Calculated properties

* ferroelectric orthorhombic HfO$_2$, Si substituting for Hf paired with a vacancy on the O sublattice, charge -3, spin 1/2, on the O site with 3 Hf at a mean 2.10 Å, about C1 symmetry, nucleus: Hf with 7 O at 2.06 to 2.26 Å, 5.48 Å from the atom with the most spin: DD-PBE0 on HSE06 geometries (remark: hardly checked against measurements for such a metal; the electron may be partly the host's own; the orbital term is left out, and may be large; the isotropic part lacks core polarization) A$_{iso}$(¹⁷⁷Hf) 20.6 MHz, ¹⁷⁷Hf anisotropic hyperfine parameter b (A∥ = a + 2b) 0.69 MHz